Calculated properties

intermetallic Y2MnNiCo2 in #51, 1/1 superlattice; DFT (PBEsol); mean separation ⟨d⟩ between nickel and its 6 closest neighbors: 2.523 Å